First-principles data

PET-OMAD-S (machine-learned potential) run on Ga2TeSe [R-3m], +4.5% shear strain between [11-20] and [1-100] finished: energy relative to the unstrained cell = 3.127 meV/atom, shear stress = 1.000 GPa
LDA run on CoPd3 [P4/mmm], (001) plane strained biaxially by +2% (remark: doubtful) finished: energy relative to the unstrained cell = 7.081 meV/atom
rigid-ion Morse (force field) run on NiSnO3 [R-3], uniaxial [11-20] strain of -2.25% finished: energy relative to the unstrained cell = 3.997 meV/atom, uniaxial stress, positive in tension = -5.041 GPa
optB88-vdW run on ordered Ba0.75Ca0.25Te [Cmmm], (001) plane strained biaxially by +2% finished: energy relative to the unstrained cell = 6.449 meV/atom, mean in-plane stress, positive in tension = 1.206 GPa